r2SCAN+rVV10 on r2SCAN geometries gives cleavage through a sheet of interstitial H in the (111) plane of Ir in Fm-3m (7.82 H per nm² or 1 per 2 primitive cells of the plane, neutral cell, cut between atomic planes 2.22 Å apart) an E_seg per H atom (bulk → relaxed cleavage surface, negative values weaken cohesion) of -1.61 eV and a relative change in relaxed work of separation with respect to the pure crystal of -34.2 %.